Calculated properties

Compound & Symmetry & System & lab value & Functional & Remark & Result \\
\hline
WPdPt & Cmcm, orthorhombic & under biaxial strain of +1.2% in the (100) plane & - & DFT (r2SCAN) & - & electronic density of states near the Fermi level (within about 0.2 eV) 0.583 states/eV per atom; E(ε) − E(0) 7.611 meV per atom; avg. in-plane stress (+ = tension) 6.635 GPa \\
Y$_2$SiAlC & P4/mmm, tetragonal & - & - & DFT (r2SCAN) & - & electronic density of states near the Fermi level (within about 0.2 eV) 0.434 states/eV per atom \\
ScAgCd$_2$ & Fm$\bar{3}$m, cubic & +1.6% biaxial strain in (111), no Poisson relaxation & - & hybrid DFT (HSE06) & - & computed bandgap energy 0.0 eV \\
ZrW$_3$Se$_7$Te & P3m1, trigonal & - & - & MS1 & doubtful: it includes the strain energy of another functional's geometry & formation enthalpy -0.6 eV atom⁻¹ \\
Co2FeGa & P4/mmm & on the lattice of Co2FeAl & unstrained Co2FeGa (Heusler): saturation moment per atom = 1.26 μB & DFT (r2SCAN) & - & net magnetization 1.3 μB/atom \\
LaPt$_5$Al$_2$ & I4/mmm, tetragonal & - & - & hybrid DFT (HSE06) & without LO-TO splitting & ω$_{max}$(Γ) 342 1/cm \\
CdZnSeTe & R3m & -0.8% biaxial strain in the (10-10) plane & - & hybrid DFT (HSE06) & - & computed bandgap energy 1.6 eV \\
GdY$_3$O$_4$F$_4$ & Cm, monoclinic & - & - & BEEF-vdW & - & computed bandgap energy 3.7 eV \\
La$_2$InGe & Amm2, orthorhombic & - & - & r2SCAN+SOC & - & formation enthalpy -0.8 eV atom⁻¹ \\
AgCu$_2$I$_4$ & P$\bar{4}$2m, tetragonal & +2.4% biaxial strain in (001), no Poisson relaxation & - & optPBE-vdW & - & electronic density of states near the Fermi level (within about 0.2 eV) 0.850 states/eV per atom \\
Ba$_2$La$_4$SO$_7$ & R3m, rhombohedral & under biaxial strain of +3% in the (0001) plane & - & GAM & - & cell volume per atom 23 Å3/atom \\
Ba$_2$SrSb$_2$ & P$\bar{3}$m1, trigonal & - & - & vdW-DF2 & - & lowest optical-branch frequency at the BZ center (negative for an imaginary mode) 54.63 1/cm \\
TiRu2MoN4 & P3m1 & - & - & PET-OMat-S (machine-learned potential) & without LO-TO splitting & ω$_{max}$(Γ) 622 1/cm \\
Na2CdTe2 & P3m1 & - & - & SOGGA & - & computed minimum direct band gap 0.540 eV \\
Rb$_2$Au$_2$HfS$_4$ & C222, orthorhombic & - & - & DFT (PBEsol) & - & bulk elastic modulus 32 GPa \\
LuSeCl & F$\bar{4}$3m, cubic & - & - & TASK & - & hole effective mass m$_h$* harmonically averaged over directions 0.639 mₑ; median energy of optical transitions 7.827 eV \\